formula & case & functional & remark & result \\
\hline
hexagonal wurtzite AlN with a cation-site Si fraction of 4.17% and an anion-site C fraction of 4.17% & relaxed lattice parameters and positions (zero stress), one Al$_{46}$Si$_2$C$_2$N$_{46}$ SQS, no configurational averaging & HSE06 on r2SCAN+rVV10 geometries & this method missed its lab check & computed electronic band gap (counting any defect levels) 5.1 eV \\
bilayer of WSiGeN4 (N-Si-N-W-N-Ge-N from the bottom) on MoSi2N4 in AbBcBbA BcCaCcB stacking & atomic planes listed from the bottom, A/B/C for anions, layers strained to share one in-plane unit cell & r2SCAN+rVV10 & not checked against measurements & computed electronic band gap 1.6 eV \\
polar Pca2₁ HfO$_2$ with cation-site fractions of 6.25% Ba and 6.25% W & relaxed lattice parameters and positions (zero stress), one Hf$_{28}$Ba$_2$W$_2$O$_{64}$ SQS, no configurational averaging & HSE06 on r2SCAN+rVV10 geometries & not checked against measurements & computed electronic band gap (counting any defect levels) 3.7 eV \\
rutile cell of 16 TiO$_2$ formula units in which 1 Bi and 1 Ta occupy Ti sites & space group P1, fully optimized lattice, most stable atomic arrangement found & HSE06 on r2SCAN+rVV10 geometries & not checked against measurements; the rutile cell can't hold a distortion that may lower it & computed electronic band gap 2.4 eV \\
polar orthorhombic ZrO$_2$ (space group 29) with cation-site Gd at 12.5% and compensating O vacancies on 3.12% of the O sublattice & polar-phase (001) in-plane lattice, ε$_∥$ = +2%, this phase in its lowest-energy epitaxial orientation, single quasirandom Zr$_{28}$Gd$_4$O$_{62}$ supercell & HSE06 on r2SCAN+rVV10 geometries & not checked against measurements; 4f levels left out & computed electronic band gap (counting any defect levels) 5.0 eV \\
perovskite CaTiO3 with 1 C for Ti in 8 formula units & stress-free, space group P1 & DFT (PBEsol) & not checked against measurements & computed electronic band gap 2.6 eV \\
Hf$_{0.5}$Zr$_{0.5}$O$_2$, orthorhombic Pbca, antipolar, V_O site fraction 1.56%, uncompensated & polar-phase (111) in-plane lattice, ε$_∥$ = +2%, this phase in its lowest-energy epitaxial orientation, single quasirandom Hf$_{16}$Zr$_{16}$O$_{63}$ supercell & r2SCAN meta-GGA & not checked against measurements & computed electronic band gap (counting any defect levels) 1.8 eV \\
wurtzite ZnO with Li on 4.17% of the cation sites and compensating vacancies on 2.08% of the O sites & zero stress, single Zn$_{46}$Li$_2$O$_{47}$ SQS, lowest-energy unconstrained switching path found, 48 f.u. reversed & HSE06 on r2SCAN+rVV10 geometries & - & computed electronic band gap (at the transition state) 2.5 eV \\
(Lu, F)-codoped TiO$_2$ in the α-PbO$_2$ structure (1 Lu_Ti + 1 F_O in 16 f.u.) & space group P1, fully optimized lattice, most stable atomic arrangement found & HSE06 on r2SCAN+rVV10 geometries & not checked against measurements; the α-PbO2-type cell's phonons weren't tested; 4f levels left out & computed electronic band gap 4.3 eV \\
monolayer boron phosphide on a polar monolayer of α-In2Se3-type Ga2S3 & 2×2 on √3×√3 cells, rotated by 30°, the polar layer strained to fit, the polar layer's dipole towards boron phosphide, which lies on its fourfold side & optB86b-vdW & not checked against measurements & computed electronic band gap 0.9 eV \\
In$_2$Te$_3$/In$_2$Te$_3$ bilayer with α-In$_2$Se$_3$-type layers, sixfold sides facing each other and stacking sequence AbBcA BaCcB & stacking notation starts at the bottom, capitals mark anions & DFT-LDA & not checked against measurements; a layer's own planes slip at some shifts, so it may keep its form only by symmetry & computed electronic band gap 0.4 eV \\
a (111) superlattice of perovskite BaTiO3 and BaSnO3 & 2 and 2 cation planes in turn, stress-free, space group R-3m & HSE06 on r2SCAN+rVV10 geometries & not checked against measurements; its symmetry isn't settled & computed electronic band gap 4.0 eV \\